With r2SCAN, we obtain for IrPtGe2 [Pmc2_1, orthorhombic] a Ge 4p orbital occupancy per atom of 2.7 and a centre of gravity of the occupied Ge 4p states with respect to the Fermi energy of -4.46 eV.
Calculations on Rb3Re2NCl10 [I4/mmm, tetragonal] with r2SCAN+rVV10 yield a Cl 3p orbital occupancy per atom of 5.5 and an occupied Cl 3p band center relative to the valence band maximum of -2.40 eV.
With r2SCAN+rVV10, we obtain for C12H8Cl2CoN4 [Fdd2, orthorhombic] a Co 3d orbital occupancy per atom of 7.3, an occupied Co 3d band center relative to the valence band maximum of -1.98 eV, a C 2p orbital occupancy per atom of 2.5, an occupied C 2p band center relative to the valence band maximum of -5.73 eV, a N 2p orbital occupancy per atom of 3.4 and an occupied N 2p band center relative to the valence band maximum of -4.43 eV.
Calculations on NaBaPt2Pb4 [Amm2, orthorhombic] with r2SCAN yield a Pb 6p orbital occupancy per atom of 2.7 and a centre of gravity of the occupied Pb 6p states with respect to the Fermi energy of -2.61 eV.
With r2SCAN, we obtain for TiSi2 [Pnma, orthorhombic] a Ti 3d orbital occupancy per atom of 3.2, a centre of gravity of the occupied Ti 3d states with respect to the Fermi energy of -2.36 eV, a Si 3p orbital occupancy per atom of 2.8 and a centre of gravity of the occupied Si 3p states with respect to the Fermi energy of -4.38 eV.
Calculations on CaAu2GeS4 [I222, orthorhombic] with r2SCAN+rVV10 yield an Au 5d orbital occupancy per atom of 9.6, an occupied Au 5d band center relative to the valence band maximum of -3.35 eV, a Ge 4s orbital occupancy per atom of 1.2, an occupied Ge 4s band center relative to the valence band maximum of -10.69 eV, a Ge 4p orbital occupancy per atom of 2.2 and a S 3p orbital occupancy per atom of 4.7.
Calculations on Sr2IrCuIn4 [Amm2, orthorhombic] with r2SCAN yield an In 5p orbital occupancy per atom of 2.4 and a centre of gravity of the occupied In 5p states with respect to the Fermi energy of -2.62 eV.
With r2SCAN, we obtain for V12CuGa3 [Pmmm, orthorhombic] a Ga 4p orbital occupancy per atom of 2.8 and a centre of gravity of the occupied Ga 4p states with respect to the Fermi energy of -2.93 eV.
Calculations on HfCr6Ge6 [Amm2] with r2SCAN yield a Hf 5d orbital occupancy per atom of 3.1, a centre of gravity of the occupied Hf 5d states with respect to the Fermi energy of -2.87 eV, a Cr 3d orbital occupancy per atom of 5.1, a centre of gravity of the occupied Cr 3d states with respect to the Fermi energy of -2.42 eV, a Ge 4s orbital occupancy per atom of 1.4 and a centre of gravity of the occupied Ge 4s states with respect to the Fermi energy of -9.20 eV.
Calculations on antiperovskite Ce3AlC with r2SCAN yield a C 2p orbital occupancy per atom of 2.9 and a centre of gravity of the occupied C 2p states with respect to the Fermi energy of -2.07 eV.
Calculations on La4Bi3 [I-43d] with r2SCAN+rVV10 yield a La 5d orbital occupancy per atom of 2.1, a centre of gravity of the occupied La 5d states with respect to the Fermi energy of -2.06 eV, a La 4f orbital occupancy per atom of 0.1, a centre of gravity of the occupied La 4f states with respect to the Fermi energy of -1.65 eV, a Bi 6s orbital occupancy per atom of 1.6 and a centre of gravity of the occupied Bi 6s states with respect to the Fermi energy of -10.96 eV.
Calculations on LiTl3Ga2I6 [C2/m] with r2SCAN+rVV10 yield an I 5p orbital occupancy per atom of 5.3 and an occupied I 5p band center relative to the valence band maximum of -2.12 eV.
Calculations on BaMg4In2 [P4_2/mnm, tetragonal] with r2SCAN yield a Ba 5p orbital occupancy per atom of 6.0, a centre of gravity of the occupied Ba 5p states with respect to the Fermi energy of -13.76 eV, an In 5s orbital occupancy per atom of 1.7, a centre of gravity of the occupied In 5s states with respect to the Fermi energy of -5.58 eV, an In 5p orbital occupancy per atom of 3.7 and a centre of gravity of the occupied In 5p states with respect to the Fermi energy of -1.77 eV.
With r2SCAN+rVV10, we obtain for Cd(BrO3)2·2H2O [P2_12_12_1, orthorhombic] an O 2p orbital occupancy per atom of 4.8 and an occupied O 2p band center relative to the valence band maximum of -2.41 eV.
Calculations on InPu2Br6 [P-31m, trigonal] with r2SCAN+U yield an In 5s orbital occupancy per atom of 1.9, an occupied In 5s band center relative to the valence band maximum of -4.35 eV, an In 5p orbital occupancy per atom of 0.7, a Pu 6d orbital occupancy per atom of 1.6, a Pu 5f orbital occupancy per atom of 5.6 and an occupied Pu 5f band center relative to the valence band maximum of -1.31 eV.
With r2SCAN, we obtain for SmCdTl [P6_3/mmc, hexagonal] a Sm 5d orbital occupancy per atom of 2.3, a centre of gravity of the occupied Sm 5d states with respect to the Fermi energy of -1.81 eV, a Cd 4d orbital occupancy per atom of 9.9, a centre of gravity of the occupied Cd 4d states with respect to the Fermi energy of -9.18 eV, a Tl 6s orbital occupancy per atom of 1.4 and a centre of gravity of the occupied Tl 6s states with respect to the Fermi energy of -7.02 eV.
With r2SCAN, we obtain for Ca5Ga5Sn [P-6m2, hexagonal] a Sn 5p orbital occupancy per atom of 4.2 and a centre of gravity of the occupied Sn 5p states with respect to the Fermi energy of -1.56 eV.
Calculations on NiSc2TiO6 [R3, rhombohedral] with r2SCAN+U yield a Ni 3d orbital occupancy per atom of 8.2, an occupied Ni 3d band center relative to the valence band maximum of -2.35 eV, a Sc 3d orbital occupancy per atom of 1.2, an occupied Sc 3d band center relative to the valence band maximum of -2.79 eV, a Ti 3d orbital occupancy per atom of 1.9 and an occupied Ti 3d band center relative to the valence band maximum of -3.12 eV.
With r2SCAN, we obtain for PtS [P42/m] a Pt 5d orbital occupancy per atom of 8.7, an occupied Pt 5d band center relative to the valence band maximum of -2.89 eV, a S 3p orbital occupancy per atom of 4.4 and an occupied S 3p band center relative to the valence band maximum of -4.85 eV.
Calculations on CeMo3(BO3)4 [R32, rhombohedral] with r2SCAN+U yield a B 2p orbital occupancy per atom of 1.0, an occupied B 2p band center relative to the valence band maximum of -6.59 eV, an O 2p orbital occupancy per atom of 4.9 and an occupied O 2p band center relative to the valence band maximum of -4.97 eV.
Calculations on Fe2Al5 [P63/mmc] with r2SCAN yield a Fe 3d orbital occupancy per atom of 7.1, a centre of gravity of the occupied Fe 3d states with respect to the Fermi energy of -2.17 eV, an Al 3p orbital occupancy per atom of 2.2 and a centre of gravity of the occupied Al 3p states with respect to the Fermi energy of -4.21 eV.
Calculations on Rh(Se2O5)(SeO4) [Cc] with r2SCAN yield a Rh 4d orbital occupancy per atom of 6.9, an occupied Rh 4d band center relative to the valence band maximum of -3.19 eV, a Se 4p orbital occupancy per atom of 1.8, an occupied Se 4p band center relative to the valence band maximum of -5.71 eV, an O 2p orbital occupancy per atom of 4.7 and an occupied O 2p band center relative to the valence band maximum of -3.39 eV.
Calculations on Ca2Pd4Zn5 [Fmmm, orthorhombic] with r2SCAN yield a Pd 4d orbital occupancy per atom of 9.6, a centre of gravity of the occupied Pd 4d states with respect to the Fermi energy of -3.10 eV, a Zn 3d orbital occupancy per atom of 10 and a centre of gravity of the occupied Zn 3d states with respect to the Fermi energy of -7.46 eV.
With r2SCAN, we obtain for Fe3Ir [Pmmn, orthorhombic] a Fe 3d orbital occupancy per atom of 6.6, a centre of gravity of the occupied Fe 3d states with respect to the Fermi energy of -3.03 eV, an Ir 5d orbital occupancy per atom of 8.1 and a centre of gravity of the occupied Ir 5d states with respect to the Fermi energy of -3.56 eV.